[r²SCAN+rVV10] OH-terminated α-cristobalite SiO2(101) with 4.9 OH nm⁻² as single silanols, reaction O-SiH2I* + OH → O-SiHI* + H2O (hydrogen abstraction by a radical; following O-H* + SiH2I2 → O-SiH2I* + HI; the grafted Si is bonded to one O of the surface), lateral cell size 1.63 nm² (remark: the saddle may be that of another motion): Δμ_⊥ per cell (TS minus unreacted surface, positive toward vacuum) = 0.24 e Å
[r²SCAN+rVV10] (100) silicon with a 2×1 dimer reconstruction and every dimer atom singly H-terminated, etch step I2(g) → I (held as an anion, near the surface but with no covalent bond to it) + I (on a further Si), with the surface's Si-Si parted, and Si-H formed (the first reaction of I2 near the Si-Si back bond of (*Si)SiI3; once the site has reacted with 2 HI), 1.18 nm² slab model: change in outward dipole moment per cell from the initial surface to the adsorbed products = -0.29 e Å
[r²SCAN+rVV10] (100) germanium with a 2×1 dimer reconstruction and every dimer atom singly H-terminated, etch step (*Ge)2(*GeH)Ge(OH) + H2O(g) → (*Ge)(*GeH)Ge(OH)2 + *GeH (H2O breaking the Ge-Ge back bond), 1.28 nm² slab model: Δμ_⊥ per cell (initial surface → TS, outward positive) = 0.15 e Å, Hirshfeld (stockholder) charge of the reacting oxygen atom in the activated complex = -0.20 e, Hirshfeld (stockholder) charge of the reacting hydrogen atom in the activated complex = 0.03 e, change in outward dipole moment per cell from the initial surface to the adsorbed products = 0.04 e Å
[r²SCAN+rVV10] H/InP(001)-(2×2), reaction Sb2(g) → Sb2* (adsorption of a growth species), H:dimer ratio 1:1, 1.39 nm² cell: change in the cell's outward dipole (with the molecule adsorbed, from the slab before adsorption) = 0.06 e Å
[r²SCAN+rVV10] hydroxylated monoclinic HfO2(-111) surface bearing 2.3 terminal OH and 2.3 bridging OH per nm², reaction O-H* + O-Si(SiCl3)Cl2* → (O)2Si(SiCl3)Cl* + HCl (later ligand exchange; following O-H* + Si2Cl6 → O-Si(SiCl3)Cl2* + HCl; the grafted Si is bonded to one OH of the surface; SiCl3 = trichlorosilyl), lateral cell size 1.31 nm² (remark: a surface group had already gained or lost an atom, unlike in the equation; the saddle covers only part of the step; the starting fragment isn't quite the equation's): Δμ_⊥ per cell (TS minus unreacted surface, positive toward vacuum) = -0.54 e Å
[r²SCAN+rVV10] GaN(10-10) surface with one NH2 on every surface Ga atom and one H on every surface N atom, etch step *Ga + *NH2 + HF(g) → *Ga-F + NH3(g) (HF turning NH2 into NH3; once the site has reacted with 1 HF), 0.99 nm² slab model: dipole moment change Δμ_z per cell (z pointing out of the surface, after minus before the step, any volatile product removed) = -0.14 e Å
[r²SCAN+rVV10] α-Al2O3(0001) hydroxylated to 15.3 bridging OH/nm², reaction O-H* + SiMe4 → O-SiMe3* + CH4 (first ligand exchange), lateral cell size 1.37 nm²: reaction-induced change in the cell's outward surface dipole, with any gaseous byproduct removed, relative to the surface before the step = 0.00 e Å
[r²SCAN+rVV10] otherwise H-covered 4H-SiC(11-20), reaction AlCl3(g) → AlCl2* + Cl* (dissociative adsorption; AlCl2 goes to the C atom and Cl to the Si atom) at two bonded surface atoms (bare Si and bare C), 1.07 nm² cell: change in the cell's outward dipole with the products adsorbed, from the surface before the step = -0.58 e Å